CaMgAg5 (No. 119) | r2SCAN meta-GGA | magnetic moment 0.00 μB/atom
InGe2Se (P-3m1) | HSE06+D3 | magnetic moment 0.00 μB/atom
AgCuMgGeTe4 (No. 82), temperature: 900, bands: hse06, carriers: electrons, doping: 19 | strained cells' stresses (r2SCAN+rVV10) | longitudinal modulus, as AMSET was given it 71 GPa
Zr4Zn3 (No. 191) | r2SCAN meta-GGA (remark: the magnetic order is undecided) | magnetic moment 0.00 μB/atom
Li4Ag2Te3 (P-3m1) | r2SCAN+D4 with the gap of HSE06, with independent particles | film's extinction coefficient k at 193 nm 2.45 | film's refractive index n at 193 nm 1.74
SrNbO2N (No. 46) | r2SCANh | formation energy -2.55 eV/atom
La5Rh3 (No. 130) | r2SCAN meta-GGA | shear modulus 8 GPa | Young's modulus 24 GPa
Si2Te3 (No. 162) | r2SCAN+rVV10 | shear modulus 15 GPa | Young's modulus 39 GPa
spinel MgCo2O4, temperature: 300 | Boltzmann equation in r2SCAN | mean lattice thermal conductivity at 300 K by the Boltzmann equation in r2SCAN 64.22 W/(m K) | lattice thermal conductivity in its worst direction at 300 K by the Boltzmann equation in r2SCAN 64.22 W/(m K) | ratio of the best direction's lattice thermal conductivity to the worst's at 300 K by the Boltzmann equation in r2SCAN 1.00 | mean width of the phonons, as a share of their frequency, at 300 K by the Boltzmann equation in r2SCAN 0.39 % | share of the lattice thermal conductivity that is tunnelling between modes at 300 K by the Boltzmann equation in r2SCAN 1.68 %
KIrTe2 (No. 166) | r2SCAN meta-GGA | density 7.17 g/cm³ | energy above competing phases 39 meV/atom | cohesive energy 3.76 eV/atom
InAl4Bi2Sb3 (11-20) surface (No. 160) | r2SCAN+rVV10 | ionization potential 4.78 eV
InSb | r2SCAN+rVV10 with the gap of HSE06, with independent particles | film's extinction coefficient k at 193 nm 2.24 | film's refractive index n at 193 nm 0.82
CdSb2 (No. 98) | r2SCAN+rVV10 | density 6.26 g/cm³ | energy above competing phases 20 meV/atom | cohesive energy 2.32 eV/atom
LaSnS (No. 129) | r2SCAN+rVV10 | volume 26.5 Å³/atom
WMoSe2S2 (P-6m2), temperature: 300 | Boltzmann equation in r2SCAN+rVV10 (remark: relaxed again to a volume 9% larger than its try's) | mean lattice thermal conductivity at 300 K by the Boltzmann equation in r2SCAN 59.15 W/(m K) | lattice thermal conductivity in r2SCAN with dispersion forces at 300 K in the worst direction 2.60 W/(m K) | ratio of the best direction's lattice thermal conductivity to the worst's at 300 K by the Boltzmann equation in r2SCAN 33.66 | mean width of the phonons, as a share of their frequency, in r2SCAN with dispersion forces at 300 K 0.2 % | share of the lattice thermal conductivity that is tunnelling between modes at 300 K by the Boltzmann equation in r2SCAN 0.05 %
Re6OsIr (P-3m1) | r2SCAN meta-GGA | depth of absorption at 30.4 nm by TDDFT 30.6 nm | depth of absorption at 58.4 nm by TDDFT 3.8 nm | reflectance at 30.4 nm by TDDFT 0.50 % | reflectance at 58.4 nm by TDDFT 47.7 %